{"compound": "cubic TiFe2Zn20", "space_group": "Fd-3m", "method": "HSE", "calculated Eg [eV]": 0.0}
{"compound": "La3Ni2N3SbP", "space_group": "Cmcm", "method": "r²SCAN+rVV10", "calculated Eg [eV]": 0.0}